Computed values

## pristine (0001) facet of β-phase Si₃N₄, surface Si atom (bonded to 3 N, and to O of the adsorbate; 0.3 Å below the adsorbate-free surface's top heavy atom) beside intact adsorbed Ti(OiPr)4, coverage 0.67 per nm²
r2SCAN+rVV10 results
remark: the surface is metastable, as it has a lower form
shortest bond length Si-N: 1.70 Å
longest bond length Si-N: 1.77 Å
bond length Si-O (to the adsorbate): 1.68 Å